{"formula": "Pb3Si3N8", "sg": "C2", "xc": "GGA-PBEsol", "lattice constant a [Å]": 9.826, "lattice constant b [Å]": 7.197, "unit-cell edge length c [Å]": 6.810, "crystal density [g/cm^3]": 7.494, "⟨dNN⟩ [Å]": 1.821, "cell angle beta (conventional cell) [degrees]": 131.2}
{"formula": "hafnium dioxide (HfO2)", "case": "slab cut parallel to the (100) plane, around 10 angstroms thick, outermost oxygen swapped out for selenium", "xc": "GGA-PBE", "electron affinity (EA) [eV]": 4.7}
{"formula": "ordered Zr0.5Ti0.5Si", "sg": "Pmn21, #31", "case": "Al-for-Si substitution (Al_Si) (next to 2 Si, 3 Ti and 4 Zr), 1 of 16 replaced", "xc": "r²SCAN", "ΔE_sub [eV]": 0.8}
{"formula": "rock-salt ZnO", "sg": "Fm-3m", "case": "neutral O vacancy, 32-atom cell", "experiment": "undoped ZnO (hexagonal): band gap = 3.3 eV (298 K, direct, approximate)", "xc": "HSE06@PBE", "calculated largest eigenvalue gap in the neighborhood of the Fermi level [eV]": 2.182, "calculated electronic gap between occupied and empty levels [eV]": 2.182}
{"formula": "rock-salt tantalum monocarbide", "case": "neutral interstitial H atom (H_i), 32-atom cell, C-rich growth conditions", "xc": "GGA-PBEsol", "formation enthalpy [eV]": 1.9}
{"formula": "HgIn2 (100) surface", "sg": "I4/mmm, #139", "case": "3.4 Å thick film", "xc": "GGA-PBEsol", "specific surface energy [J m-2]": 0.5}
{"formula": "PdNiSi2", "sg": "Pmm2, #25", "xc": "r²SCAN", "unit-cell edge length c [Å]": 4.888}
{"formula": "Y3Sc2InN6", "sg": "P2/m, #10", "case": "neutral Sc vacancy defect (Vac_Sc), simulation box of 24 atoms", "xc": "GGA-PBEsol", "remark": "doubtful: the moment doesn't fit the electron count, so bands are partly filled on this k-mesh", "M_tot per cell [μ_B]": 2.011, "maximum site-projected spin moment [μ_B]": 0.198}